Relaxed structures from a DFT study of Nb on Si's site at the 30° Shockley partial in Si (Fd-3m)

They can include metastable forms and reference structures, such as a clean host or a free molecule. Learned potentials proposed many of the starting structures, and made any amorphous part.

The defect in the dipole's cell (NbSi575, charge -1), relaxed in r2SCAN with forces of up to 0.11 eV/Å left:
576
Lattice="20.5541 -18.8822 0.9265 19.5229 18.8822 -0.7957 0 0 15.3992" pbc="T T T"
Si 11.992 9.026 -0.315
Si 27.572 9.811 -0.266
Si 16.5 5.888 -0.15
Si 25.386 6.665 -0.167
Si 25.363 9.014 -0.181
Si 14.226 9.826 -0.214
Si 14.241 12.201 -0.211
Si 16.554 3.532 -0.08
Si 23.228 3.524 -0.057
Si 23.175 5.878 -0.119
Si 18.725 6.668 -0.121
Si 18.705 9.025 -0.143
Si 20.929 9.806 -0.136
Si 20.936 12.163 -0.114
Si 23.157 12.947 -0.136
Si 16.487 12.966 -0.134
Si 16.535 15.328 -0.077
Si 23.191 15.303 -0.075
Si 21.02 2.74 -0.035
Si 18.782 16.11 -0.038
Si 12.382 -0.414 0.144
Si 18.926 -0.397 0.086
Si 14.554 0.387 0.073
Si 21.133 0.386 0.068
Si 19.055 -2.75 0.187
Si 12.424 -2.781 0.268
Si 25.758 -2.752 0.273
Si 28.092 -6.673 0.418
Si 10.289 -6.039 0.435
Si 10.285 -3.73 0.436
Si 30.329 -5.862 0.527
Si 30.337 -3.482 0.472
Si 8.05 -6.736 0.552
Si 5.876 -2.777 0.667
Si 32.59 -2.699 0.804
Si 5.953 -0.396 0.84
Si 3.789 0.407 0.924
Si 39.496 -0.4 1.023
Si 37.285 0.4 1.043
Si 32.775 -0.339 1.182
Si 4.066 2.761 1.154
Si 6.334 3.526 1.241
Si 6.379 5.89 1.32
Si 33.108 3.614 1.42
Si 33.132 5.951 1.478
Si 8.629 6.642 1.523
Si 28.686 6.746 1.644
Si 10.88 9.828 1.59
Si 9.186 -0.627 1.716
Si 10.953 2.691 1.683
Si 30.899 2.89 1.685
Si 13.139 5.875 1.684
Si 15.354 9.035 1.724
Si 28.682 9.076 1.651
Si 13.178 3.513 1.767
Si 26.541 3.541 1.813
Si 19.843 5.882 1.814
Si 26.5 5.897 1.754
Si 15.368 6.671 1.756
Si 22.061 6.662 1.806
Si 22.037 9.016 1.787
Si 17.587 9.813 1.776
Si 24.254 9.799 1.752
Si 24.252 12.147 1.772
Si 17.6 12.174 1.793
Si 19.832 12.955 1.817
Si 17.681 2.745 1.87
Si 24.343 2.745 1.876
Si 19.898 3.527 1.878
Si 19.879 15.313 1.879
Si 22.107 16.105 1.871
Si 15.603 -0.4 2.046
Si 22.256 -0.401 2.003
Si 28.805 -0.381 1.972
Si 11.247 0.365 2.04
Si 17.809 0.392 2.01
Si 24.451 0.391 1.976
Si 17.955 -16.12 2.077
Si 20.183 -15.325 2.066
Si 20.239 -12.967 2.144
Si 20.181 -3.536 2.122
Si 15.73 -2.753 2.133
Si 22.397 -2.754 2.132
Si 15.822 -12.157 2.198
Si 22.469 -12.182 2.165
Si 15.824 -9.808 2.228
Si 22.488 -9.822 2.199
Si 18.04 -9.026 2.192
Si 24.721 -9.044 2.249
Si 18.018 -6.674 2.183
Si 24.711 -6.682 2.231
Si 13.573 -5.904 2.245
Si 20.235 -5.891 2.176
Si 13.531 -3.551 2.195
Si 26.903 -3.532 2.236
Si 26.942 -5.895 2.312
Si 9.169 -2.887 2.327
Si 29.127 -2.709 2.314
Si 30.868 0.618 2.252
Si 29.203 -9.859 2.409
Si 11.387 -9.06 2.353
Si 11.377 -6.723 2.373
Si 31.453 -6.676 2.476
Si 6.942 -5.962 2.498
Si 6.96 -3.622 2.542
Si 33.696 -5.901 2.645
Si 33.739 -3.535 2.703
Si 7.252 0.36 2.694
Si 36.006 -2.77 2.794
Si 2.708 -0.407 2.832
Si 0.515 0.399 2.864
Si 36.271 -0.412 2.989
Si 34.104 0.393 3.033
Si 7.478 2.701 3.15
Si 34.195 2.767 3.288
Si 32.028 6.719 3.423
Si 9.749 3.428 3.539
Si 9.755 5.818 3.481
Si 11.996 9.019 3.538
Si 29.791 3.72 3.581
Si 29.787 6.029 3.563
Si 11.991 6.64 3.584
Si 14.233 9.809 3.641
Si 27.576 9.823 3.6
Si 14.322 2.735 3.735
Si 27.653 2.767 3.737
Si 16.495 5.888 3.702
Si 23.179 5.884 3.734
Si 18.722 6.668 3.731
Si 25.389 6.678 3.683
Si 18.704 9.026 3.707
Si 25.365 9.027 3.67
Si 20.929 9.809 3.714
Si 14.255 12.176 3.652
Si 20.939 12.167 3.735
Si 23.164 12.95 3.713
Si 16.496 12.953 3.725
Si 21.025 2.744 3.815
Si 16.547 3.529 3.775
Si 23.232 3.531 3.796
Si 16.55 15.312 3.789
Si 23.208 15.308 3.772
Si 18.79 16.105 3.821
Si 18.95 -0.395 3.934
Si 25.52 -0.4 3.937
Si 21.149 0.391 3.92
Si 27.692 0.398 3.877
Si 21.278 -16.118 3.979
Si 16.881 -15.314 4.027
Si 23.519 -15.325 4.012
Si 19.059 -2.749 4.037
Si 14.446 0.385 3.955
Si 16.919 -12.958 4.102
Si 23.578 -12.966 4.092
Si 19.138 -12.173 4.079
Si 19.148 -9.816 4.113
Si 21.371 -9.034 4.12
Si 21.353 -6.678 4.109
Si 16.905 -5.892 4.109
Si 23.579 -5.899 4.141
Si 16.852 -3.54 4.059
Si 23.528 -3.543 4.079
Si 12.418 -2.774 4.126
Si 25.747 -2.748 4.123
Si 12.231 -0.429 4.051
Si 25.82 -12.191 4.162
Si 12.51 -9.832 4.246
Si 25.846 -9.823 4.187
Si 14.715 -9.028 4.164
Si 14.695 -6.68 4.158
Si 28.087 -9.044 4.305
Si 28.094 -6.663 4.261
Si 10.244 -5.913 4.295
Si 10.226 -3.553 4.301
Si 30.34 -3.451 4.298
Si 8.042 -6.717 4.414
Si 30.332 -5.843 4.356
Si 5.914 -2.799 4.511
Si 32.631 -2.74 4.628
Si 6.121 -0.434 4.63
Si 3.91 0.388 4.73
Si 30.93 0.612 4.72
Si 32.995 -0.404 4.937
Si 39.513 -0.409 4.915
Si 37.334 0.398 4.953
Si 4.082 2.751 4.995
Si 6.346 3.515 5.074
Si 33.138 3.612 5.243
Si 6.387 5.884 5.161
Si 33.144 5.949 5.318
Si 30.94 2.86 5.403
Si 8.633 6.641 5.366
Si 10.877 9.838 5.432
Si 10.924 2.677 5.548
Si 13.129 5.865 5.54
Si 28.697 6.725 5.523
Si 28.689 9.06 5.514
Si 13.161 3.498 5.623
Si 26.499 5.904 5.605
Si 15.361 6.664 5.612
Si 15.353 9.029 5.584
Si 22.035 9.019 5.639
Si 17.587 9.808 5.63
Si 24.252 9.797 5.607
Si 24.246 12.145 5.63
Si 28.988 -0.351 5.728
Si 17.689 2.748 5.719
Si 24.349 2.745 5.729
Si 19.907 3.529 5.731
Si 26.544 3.554 5.657
Si 19.847 5.884 5.666
Si 22.064 6.666 5.658
Si 17.605 12.168 5.651
Si 19.836 12.953 5.67
Si 19.887 15.311 5.733
Si 22.117 16.106 5.718
Si 17.83 0.395 5.84
Si 17.967 -16.116 5.929
Si 20.19 -15.318 5.919
Si 15.635 -0.401 5.857
Si 22.248 -0.401 5.871
Si 24.443 0.39 5.855
Si 20.241 -12.961 5.995
Si 15.83 -12.154 6.042
Si 22.47 -12.174 6.017
Si 22.491 -9.814 6.049
Si 18.042 -9.025 6.043
Si 18.018 -6.673 6.037
Si 20.234 -5.891 6.028
Si 13.537 -3.556 6.044
Si 20.18 -3.536 5.975
Si 15.735 -2.754 5.977
Si 22.396 -2.754 5.985
Si 11.091 0.346 5.991
Si 15.826 -9.806 6.078
Si 24.725 -9.034 6.1
Si 24.72 -6.671 6.08
Si 13.578 -5.908 6.087
Si 26.924 -3.51 6.078
Si 11.389 -9.067 6.176
Si 11.38 -6.73 6.174
Si 26.955 -5.879 6.158
Si 29.159 -2.686 6.155
Si 29.204 -9.858 6.255
Si 31.447 -6.662 6.319
Si 9.142 -2.875 6.306
Si 6.934 -5.961 6.364
Si 6.94 -3.624 6.427
Si 33.698 -5.914 6.497
Si 33.746 -3.553 6.558
Si 36.005 -2.772 6.648
Si 2.769 -0.406 6.647
Si 7.085 0.39 6.646
Si 0.575 0.397 6.704
Si 36.228 -0.408 6.861
Si 34.054 0.423 6.884
Si 9.138 -0.622 6.96
Si 7.447 2.72 7.02
Si 34.192 2.777 7.134
Si 9.746 5.827 7.335
Si 32.036 6.715 7.266
Si 9.732 3.439 7.395
Si 29.856 3.549 7.413
Si 29.838 5.906 7.398
Si 11.985 6.649 7.433
Si 11.991 9.03 7.386
Si 25.392 6.667 7.541
Si 25.365 9.016 7.523
Si 14.229 9.819 7.498
Si 27.574 9.809 7.452
Si 14.248 12.19 7.518
Si 14.334 2.734 7.581
Si 27.664 2.775 7.573
Si 16.553 3.534 7.623
Si 16.499 5.891 7.553
Si 23.179 5.884 7.586
Si 18.725 6.67 7.582
Si 18.704 9.027 7.562
Si 20.928 9.808 7.568
Si 20.934 12.165 7.591
Si 23.155 12.948 7.568
Si 16.493 12.958 7.576
Si 16.546 15.317 7.648
Si 23.189 15.304 7.63
Si 25.637 -0.391 7.749
Si 27.841 0.438 7.665
Si 21.033 2.741 7.67
Si 23.244 3.533 7.651
Si 18.791 16.108 7.673
Si 21.289 -16.117 7.827
Si 12.379 -0.414 7.845
Si 18.927 -0.395 7.796
Si 14.551 0.387 7.776
Si 21.137 0.386 7.783
Si 16.884 -15.315 7.876
Si 23.529 -15.326 7.855
Si 23.583 -12.966 7.936
Si 19.14 -12.172 7.929
Si 16.848 -3.536 7.911
Si 23.542 -3.533 7.926
Si 19.057 -2.749 7.89
Si 16.921 -12.959 7.951
Si 25.826 -12.196 8.006
Si 19.151 -9.815 7.963
Si 25.849 -9.826 8.034
Si 14.711 -9.033 8.014
Si 21.375 -9.031 7.971
Si 14.687 -6.683 8.01
Si 21.361 -6.673 7.958
Si 16.898 -5.891 7.961
Si 23.588 -5.892 7.989
Si 12.423 -2.781 7.969
Si 25.768 -2.743 7.969
Si 12.498 -9.821 8.094
Si 28.097 -6.662 8.109
Si 10.288 -6.036 8.137
Si 10.283 -3.728 8.137
Si 28.088 -9.043 8.153
Si 30.333 -5.838 8.21
Si 30.336 -3.443 8.154
Si 8.05 -6.737 8.263
Si 5.873 -2.774 8.371
Si 32.63 -2.757 8.478
Si 5.946 -0.393 8.546
Si 3.78 0.407 8.633
Si 33.032 -0.435 8.788
Si 39.537 -0.405 8.753
Si 37.344 0.396 8.801
Si 4.062 2.762 8.857
Si 6.332 3.527 8.941
Si 6.378 5.892 9.02
Si 33.145 3.585 9.109
Si 33.146 5.93 9.16
Si 8.627 6.646 9.221
Si 30.962 2.791 9.336
Si 28.722 6.683 9.339
Si 10.875 9.842 9.285
Si 9.182 -0.625 9.416
Si 10.951 2.692 9.382
Si 13.136 5.879 9.384
Si 15.352 9.036 9.436
Si 28.7 9.032 9.351
Si 31.041 0.456 9.487
Si 13.175 3.515 9.466
Si 26.586 3.535 9.52
Si 19.845 5.882 9.516
Si 26.519 5.886 9.458
Si 15.366 6.672 9.461
Si 22.063 6.664 9.509
Si 22.037 9.017 9.49
Si 17.585 9.814 9.482
Si 24.254 9.795 9.456
Si 24.252 12.145 9.475
Si 17.598 12.174 9.506
Si 19.83 12.955 9.524
Si 28.907 -0.416 9.608
Si 17.684 2.745 9.57
Si 24.379 2.747 9.578
Si 19.903 3.527 9.579
Si 19.878 15.313 9.591
Si 22.106 16.106 9.578
Si 15.601 -0.401 9.748
Si 22.298 -0.397 9.702
Si 11.244 0.365 9.74
Si 17.807 0.392 9.713
Si 24.513 0.4 9.67
Si 17.965 -16.117 9.781
Si 20.19 -15.322 9.767
Si 20.242 -12.964 9.845
Si 20.191 -3.532 9.823
Si 15.729 -2.755 9.833
Si 22.411 -2.751 9.834
Si 15.83 -12.163 9.893
Si 22.472 -12.18 9.865
Si 15.826 -9.812 9.926
Si 22.491 -9.82 9.898
Si 18.042 -9.026 9.891
Si 24.723 -9.042 9.948
Si 18.022 -6.672 9.882
Si 24.716 -6.679 9.929
Si 13.573 -5.907 9.944
Si 20.241 -5.888 9.876
Si 13.53 -3.554 9.894
Si 26.916 -3.534 9.929
Si 11.391 -9.068 10.048
Si 26.949 -5.895 10.009
Si 9.168 -2.885 10.027
Si 29.144 -2.731 10.033
Si 29.201 -9.853 10.109
Si 11.377 -6.729 10.071
Si 31.445 -6.658 10.175
Si 6.941 -5.96 10.202
Si 6.959 -3.62 10.245
Si 33.685 -5.88 10.361
Si 33.71 -3.509 10.446
Si 7.251 0.364 10.394
Si 35.988 -2.762 10.5
Si 2.707 -0.407 10.551
Si 0.514 0.397 10.598
Si 36.234 -0.404 10.714
Si 34.051 0.384 10.797
Si 7.477 2.704 10.85
Si 34.199 2.759 10.999
Si 32.063 6.71 11.112
Si 9.748 3.431 11.238
Si 9.754 5.822 11.18
Si 11.991 9.029 11.237
Si 29.848 3.637 11.294
Si 29.844 5.969 11.267
Si 11.989 6.648 11.282
Si 14.225 9.824 11.348
Si 27.584 9.805 11.289
Si 14.321 2.735 11.432
Si 16.494 5.886 11.402
Si 23.185 5.88 11.431
Si 18.721 6.667 11.431
Si 25.399 6.665 11.385
Si 18.703 9.025 11.409
Si 25.371 9.016 11.369
Si 20.928 9.808 11.416
Si 14.239 12.196 11.366
Si 20.94 12.166 11.437
Si 23.164 12.949 11.414
Si 16.482 12.966 11.43
Si 21.036 2.742 11.512
Si 27.667 2.752 11.469
Si 16.546 3.527 11.472
Si 23.245 3.526 11.492
Si 16.527 15.328 11.5
Si 23.21 15.307 11.474
Si 18.772 16.108 11.526
Si 18.962 -0.396 11.628
Si 25.586 -0.426 11.635
Si 27.774 0.341 11.627
Si 21.168 0.389 11.613
Si 21.272 -16.118 11.687
Si 16.879 -15.312 11.73
Si 23.515 -15.325 11.716
Si 19.063 -2.75 11.735
Si 12.229 -0.43 11.749
Si 14.442 0.385 11.653
Si 16.921 -12.957 11.804
Si 23.575 -12.966 11.794
Si 19.14 -12.171 11.779
Si 19.151 -9.813 11.813
Si 21.375 -9.032 11.82
Si 21.36 -6.674 11.809
Si 16.907 -5.892 11.808
Si 23.588 -5.897 11.84
Si 16.854 -3.54 11.757
Si 23.545 -3.54 11.78
Si 12.417 -2.776 11.825
Si 25.782 -2.772 11.837
Nb 30.184 1.083 11.768
Si 25.818 -12.192 11.863
Si 12.513 -9.838 11.94
Si 25.844 -9.825 11.888
Si 14.718 -9.031 11.862
Si 14.697 -6.682 11.855
Si 28.083 -9.044 12.007
Si 28.089 -6.666 11.965
Si 10.246 -5.917 11.992
Si 10.226 -3.556 11.999
Si 30.33 -3.468 12.021
Si 8.047 -6.73 12.108
Si 30.321 -5.846 12.066
Si 5.915 -2.795 12.211
Si 32.548 -2.594 12.313
Si 6.127 -0.432 12.333
Si 3.918 0.389 12.437
Si 32.477 -0.164 12.472
Si 39.465 -0.405 12.638
Si 37.265 0.397 12.69
Si 4.082 2.753 12.697
Si 6.346 3.516 12.776
Si 6.386 5.885 12.862
Si 33.153 3.653 12.954
Si 33.158 5.977 13.028
Si 8.632 6.643 13.067
Si 10.876 9.839 13.136
Si 10.925 2.678 13.247
Si 13.128 5.867 13.237
Si 28.707 6.693 13.212
Si 28.695 9.037 13.199
Si 31.013 2.851 13.293
Si 13.161 3.5 13.32
Si 26.506 5.881 13.305
Si 15.36 6.664 13.31
Si 15.351 9.029 13.28
Si 22.037 9.014 13.336
Si 17.585 9.81 13.328
Si 24.254 9.793 13.302
Si 24.249 12.142 13.326
Si 17.602 12.171 13.347
Si 17.688 2.745 13.414
Si 24.349 2.738 13.428
Si 19.905 3.527 13.423
Si 26.549 3.529 13.377
Si 19.846 5.881 13.361
Si 22.063 6.661 13.353
Si 19.834 12.954 13.368
Si 19.884 15.312 13.429
Si 22.115 16.106 13.415
Si 17.832 0.392 13.531
Si 24.473 0.386 13.547
Si 17.947 -16.118 13.639
Si 20.176 -15.32 13.624
Si 15.635 -0.402 13.551
Si 22.269 -0.404 13.558
Si 29.109 -0.367 13.605
Si 20.234 -12.963 13.698
Si 22.465 -12.176 13.718
Si 15.841 -12.14 13.745
Si 22.489 -9.816 13.75
Si 18.047 -9.019 13.743
Si 18.022 -6.668 13.736
Si 20.238 -5.888 13.727
Si 13.537 -3.558 13.742
Si 20.184 -3.534 13.672
Si 15.735 -2.756 13.674
Si 22.403 -2.756 13.683
Si 11.094 0.346 13.689
Si 15.833 -9.796 13.779
Si 24.723 -9.036 13.801
Si 24.722 -6.672 13.783
Si 13.578 -5.911 13.785
Si 26.945 -3.515 13.799
Si 11.391 -9.074 13.872
Si 11.38 -6.736 13.87
Si 26.956 -5.883 13.867
Si 29.181 -2.699 13.9
Si 29.203 -9.857 13.957
Si 31.439 -6.663 14.023
Si 9.144 -2.876 14.005
Si 6.936 -5.963 14.054
Si 6.943 -3.625 14.122
Si 33.667 -5.851 14.19
Si 33.681 -3.464 14.236
Si 35.954 -2.741 14.344
Si 2.765 -0.407 14.345
Si 7.094 0.391 14.345
Si 0.569 0.397 14.398
Si 36.009 -0.367 14.546
Si 33.743 0.44 14.528
Si 9.144 -0.623 14.659
Si 7.451 2.721 14.719
Si 34.144 2.769 14.855
Si 9.748 5.827 15.034
Si 32.028 6.726 14.975
Si 9.735 3.439 15.094
Si 29.816 5.953 15.132
Si 11.987 6.647 15.133
Si 29.815 3.617 15.152
Si 14.334 2.734 15.278
Si 27.653 2.748 15.298
Si 27.787 0.391 15.377
Si 21.284 -16.118 15.526
Si 25.593 -0.403 15.481
Si 16.851 -15.325 15.584
Si 23.526 -15.327 15.555
Si 23.581 -12.968 15.636
Si 19.129 -12.178 15.632
Si 16.846 -3.536 15.609
Si 23.535 -3.541 15.628
Si 16.907 -12.965 15.656
Si 25.824 -12.198 15.707
Si 19.146 -9.819 15.664
Si 25.847 -9.829 15.735
Si 14.711 -9.029 15.714
Si 21.37 -9.035 15.671
Si 14.686 -6.68 15.71
Si 21.357 -6.678 15.659
Si 16.898 -5.889 15.659
Si 23.582 -5.898 15.69
Si 12.496 -9.813 15.798
Si 28.086 -9.05 15.857
